Calculated properties

amorphous InGaZnO₄ generated with a cooling rate of 270 K/ps, Zn atom (bonded to 5 O; 2.73 Å from the defect) at interstitial H (charge +1; as a hydroxyl; nearest metals Ga at 2.3 Å, Ga at 2.7 Å, Zn at 2.7 Å, In at 2.8 Å and Zn at 3.0 Å) | r²SCAN (remark: not checked against measurements; a learned potential made the glass; without the cell's charged background, about 0.2 eV higher per unit of positive charge; with the core hole its sign may differ) | initial-state Zn 1s binding-energy shift (relative to its element's mean in the defect-free film): -0.08 eV | initial-state Zn 1s binding-energy shift (relative to the same atom without the defect): 0.30 eV